Computed values

With DFT (LDA), we obtain for MnTe [P6_3/mmc] ((0001) biaxial strain, ε = -1%) a total magnetic moment per atom of 0.00 μB/atom.

Calculations on Mn3Pt4Ni [Cmmm] (+2.4% uniaxial strain parallel to [100]) with DFT-PBEsol yield a total magnetic moment per atom of 0.00 μB/atom.

With DFT-HSE06, we obtain for Cu2CoI4 [Fmm2] ((001) biaxial strain, ε = +2.25%) a total magnetic moment per atom of 0.00 μB/atom.

Calculations on TaTiVSnS8 [P2/m] with SOGGA11 yield a total magnetic moment per atom of 0.14 μB/atom.